According to HSE06 on r²SCAN geometries (VASP), Ga_Si at the (4,1) SF on (0001) in silicon carbide (SiC) (space group P6$_{3}$mc) (4H crystal, Zhdanov numbers ordered toward the Si face, Q = -1, vs. the same defect on a hexagonal bulk site on the energetically favored side of the polar fault) (remark: not checked against measurements; uncertain by about 0.005 eV from the potential step across the fault) has a site energy (0.3 Å from the fault's middle towards the cation face, in cubic stacking) of 0.017 eV, a site energy (2.2 Å from the fault's middle towards the anion face, in cubic stacking) of 0.087 eV and a site energy (2.8 Å from the fault's middle towards the cation face, in hexagonal stacking) of -0.067 eV.